{"compound": "iron distannide", "space_group": "#12", "method": "r2SCAN", "electrons per atom (filled shells, Fe 3d)": 6.8, "band centre from the Fermi level (filled shells, Fe 3d) [eV]": -2.56, "electrons per atom (filled shells, Sn 5s)": 1.6, "band centre from the Fermi level (filled shells, Sn 5s) [eV]": -7.04, "electrons per atom (filled shells, Sn 5p)": 2.6, "band centre from the Fermi level (filled shells, Sn 5p) [eV]": -3.23}
{"compound": "C16H12N2NiO5", "space_group": "#2", "method": "r²SCAN+rVV10", "electrons per atom (filled shells, N 2p)": 3.5, "band centre from the valence band top (filled shells, N 2p) [eV]": -5.13, "electrons per atom (filled shells, H 1s)": 0.6, "band centre from the valence band top (filled shells, H 1s) [eV]": -6.46, "electrons per atom (filled shells, Ni 3d)": 8.3, "band centre from the valence band top (filled shells, Ni 3d) [eV]": -1.49}
{"compound": "MnNi6Al", "space_group": "#123", "method": "r2SCAN", "electrons per atom (filled shells, Mn 3d)": 5.7, "band centre from the Fermi level (filled shells, Mn 3d) [eV]": -2.67, "electrons per atom (filled shells, Ni 3d)": 8.8, "band centre from the Fermi level (filled shells, Ni 3d) [eV]": -2.12, "electrons per atom (filled shells, Al 3p)": 2.6, "band centre from the Fermi level (filled shells, Al 3p) [eV]": -4.33}
{"compound": "MoZn5Al8", "space_group": "#119", "method": "r2SCAN", "electrons per atom (filled shells, Mo 4d)": 6.1, "band centre from the Fermi level (filled shells, Mo 4d) [eV]": -2.19, "electrons per atom (filled shells, Zn 3d)": 9.9, "band centre from the Fermi level (filled shells, Zn 3d) [eV]": -7.80, "electrons per atom (filled shells, Al 3p)": 2.4, "band centre from the Fermi level (filled shells, Al 3p) [eV]": -4.12}
{"compound": "Li2HgCdI6", "space_group": "#146", "method": "r²SCAN+rVV10", "electrons per atom (filled shells, Hg 5d)": 10, "band centre from the valence band top (filled shells, Hg 5d) [eV]": -6.39, "electrons per atom (filled shells, Cd 4d)": 10, "band centre from the valence band top (filled shells, Cd 4d) [eV]": -7.79, "electrons per atom (filled shells, I 5p)": 5.6, "band centre from the valence band top (filled shells, I 5p) [eV]": -1.48}
{"compound": "Y2Pt3CuGa4", "space_group": "#115", "method": "r2SCAN", "electrons per atom (filled shells, Ga 4s)": 1.2, "band centre from the Fermi level (filled shells, Ga 4s) [eV]": -7.04, "electrons per atom (filled shells, Ga 4p)": 2.3, "band centre from the Fermi level (filled shells, Ga 4p) [eV]": -3.39}
{"compound": "La2Pt3AgAs4", "space_group": "#115", "method": "r2SCAN", "electrons per atom (filled shells, La 5d)": 2.1, "band centre from the Fermi level (filled shells, La 5d) [eV]": -3.20, "electrons per atom (filled shells, La 4f)": 0.2, "band centre from the Fermi level (filled shells, La 4f) [eV]": -1.95, "electrons per atom (filled shells, Pt 5d)": 8.8, "band centre from the Fermi level (filled shells, Pt 5d) [eV]": -3.97}
{"compound": "Ag2AuIn", "space_group": "#119", "method": "r2SCAN", "electrons per atom (filled shells, In 5p)": 2.6, "band centre from the Fermi level (filled shells, In 5p) [eV]": -3.57}
{"compound": "GeBrF", "space_group": "#11", "method": "r²SCAN+rVV10", "electrons per atom (filled shells, F 2p)": 5.6, "band centre from the valence band top (filled shells, F 2p) [eV]": -5.07}
{"compound": "Rb2AgCdCl5", "space_group": "#36", "method": "r²SCAN+rVV10", "electrons per atom (filled shells, Cl 3p)": 5.7, "band centre from the valence band top (filled shells, Cl 3p) [eV]": -2.40}
{"compound": "Mg2Ag3Sn2", "space_group": "#71", "method": "r2SCAN", "electrons per atom (filled shells, Ag 4d)": 9.8, "band centre from the Fermi level (filled shells, Ag 4d) [eV]": -5.44, "electrons per atom (filled shells, Sn 5s)": 1.7, "band centre from the Fermi level (filled shells, Sn 5s) [eV]": -7.38, "electrons per atom (filled shells, Sn 5p)": 3.4, "band centre from the Fermi level (filled shells, Sn 5p) [eV]": -2.95}
{"compound": "Ti4Cu2Ga5", "space_group": "P2/m", "method": "r2SCAN", "electrons per atom (filled shells, Ti 3d)": 3.0, "band centre from the Fermi level (filled shells, Ti 3d) [eV]": -1.61, "electrons per atom (filled shells, Cu 3d)": 9.6, "band centre from the Fermi level (filled shells, Cu 3d) [eV]": -3.55, "electrons per atom (filled shells, Ga 4s)": 1.1, "band centre from the Fermi level (filled shells, Ga 4s) [eV]": -6.72}